Computed values

* Hf₂SSe₃ in Pmn2₁, #31, sheet, 2 layers: optB88-vdW (remark: doubtful) ionization energy 5.8 eV
* BeHg4Te5 in Cm, (010) surface, 4.5 Å film: HSE06 ionization energy 5.5 eV